Simulation summary

| formula | symmetry | case | functional | remark | result |
|---|---|---|---|---|---|
| PbS | Amm2 | +1.5% biaxial strain in the (001) plane | r²SCAN | - | strain energy per atom 1.045 meV per atom; mean in-plane stress σ$_{∥}$ (positive = tensile) 0.387 GPa |
| CsK$_{2}$Cr$_{3}$Te$_{6}$ | C2/m | alternating spin-up and spin-down (100) planes | PBEsol+SOC | - | highest spin magnetic moment among all atomic sites 3.045 Bohr magnetons; maximum absolute site-resolved orbital moment m$_{orb}$ 0.039 Bohr magnetons |
| HfFe4Co | F-43m | - | HSE | - | ΔE$_{f}$ -0.03 eV atom⁻¹ |
| Cs2AuH5 | I4mm | -3% biaxial strain in the (001) plane | optB88-vdW | - | harmonic average of the effective mass of holes over crystal directions 1.062 m₀; strain energy per atom 2.570 meV per atom; mean in-plane stress σ$_{∥}$ (positive = tensile) -0.637 GPa |
| CdHgSTe | P3m1 | (11$\bar{2}$0)-plane biaxial strain: +1.5% | GGA-PBEsol | - | lowest zone-centre optic mode frequency (negative when imaginary) 25.51 cm-1 |
| WPt$_{4}$Ni$_{3}$ | I4/mmm | - | PET-OMat-S (machine-learned potential) | - | G$_{H}$ 89.20 GPa; E$_{VRH}$ 236.9 GPa; C$_{11}$ 314.9 GPa; C$_{12}$ 191.0 GPa; C$_{13}$ 188.5 GPa; C$_{33}$ 300.8 GPa |
| ZrSiC$_{2}$ | P3m1 | (0001)-plane biaxial strain: +2% | GGA-PBEsol | - | lattice strain perpendicular to the (0001) planes -1.266 % |
| Ba3Cu6SiGe2 | C2/m | - | GGA-PBEsol | - | electronic DOS in a window of about ±0.4 eV centered on the Fermi energy 0.438 states/eV per atom |
| TiH$_{4}$ | C2/c | at 2 GPa | r2SCAN+rVV10 | - | electronic DOS in a window of about ±0.2 eV centered on the Fermi energy 0.069 states/eV per atom |
| HfMnC | P$\bar{6}$2m | (0001)-plane biaxial strain: -2.4% | LDA (VWN) | - | electronic DOS in a window of about ±0.2 eV centered on the Fermi energy 0.692 states/eV per atom |
| W2MoHfSi4 | Pmmm | - | GGA-PBEsol | - | average volume per atom 14.8 Å³/atom |
| CsIBr6 | R-3 | - | DD-r2SCANH | - | theoretical E$_{g}$ 3.31 eV |
| TaIrNi$_{2}$ | P4/mmm | - | r²SCAN | - | average volume per atom 13.1 Å³/atom |
| Zr3MoC4 | I4/mmm | - | GGA-PBEsol | - | bulk elastic modulus 263 GPa |
| AlInSi$_{2}$Te$_{6}$ | P312 | - | PBEsol+D3 | - | average volume per atom 29.0 Å³/atom |
| AgGaS$_{2}$ | P3m1 | +1.5% strain applied along the [11$\bar{2}$0] axis | GLLB-SC | - | harmonic average of the effective mass of holes over crystal directions 0.613 m₀ |
| SrCrFeP$_{2}$ | I$\bar{4}$m2 | - | DFT-LDA | doubtful: it relaxed to a cell whose proportions differ from the given one's by over 8% | ΔE$_{f}$ -0.84 eV atom⁻¹ |
| NbPtS$_{2}$Se$_{2}$ | Cm | - | HSE06+D3(BJ) | doubtful: it includes the strain energy of another functional's geometry | ΔE$_{f}$ -0.67 eV atom⁻¹ |
| Sr$_{2}$Co$_{3}$Ag$_{4}$ | Fmmm | - | HSE12 | not the ground state | theoretical E$_{g}$ 0.00 eV |
| Ga$_{2}$Al$_{2}$NAs$_{3}$ | P3m1 | - | TASK | - | theoretical E$_{g}$ 0.42 eV |
| Sn$_{2}$BiNbO$_{6}$ | R3 | - | AK13 | - | conduction-band effective mass 2.37 m₀ |
| Sr2Pb4O4BrCl3 | P1 | -2% biaxial strain in the (001) plane | GW (G₀W₀@r2SCAN) | - | theoretical E$_{g}$ 3.34 eV |
| Sr$_{2}$CoPt$_{3}$Si$_{4}$ | P$\bar{4}$m2 | - | WC | - | net magnetization 0.09 μ_B/atom |
| Cd3Be2Te5 | Imm2 | - | TASK | - | conduction-band effective mass 0.18 m₀ |